{"formula": "Y2SSeH2", "sg": "P-3m1, No. 164", "case": "(11-20)-oriented surface, 9.4 Å film", "xc": "optB88-vdW", "valence band maximum below the vacuum level [eV]": 5.16}
{"formula": "InGa2As3", "sg": "C2, No. 5", "case": "(100)-oriented surface, 18.4 Å film", "xc": "r2SCAN+D3(BJ)-ATM", "valence band maximum below the vacuum level [eV]": 5.06}